First-principles data

1. D019 YAl3 (P63/mmc), Si substituting for Al, 1 in 18: LAK (remark: doubtful: it includes the strain energy of another functional's geometry) substitution energy 0.14 eV